Within DFT (LDA), Ir1 Nb6 Sn1 (space group No. 200) (remark: doubtful: it includes the strain energy of another functional's geometry) is found to have an energy of mixing from Nb3Ir and Nb3Sn in the Pm-3n structure of 31.73 meV/atom.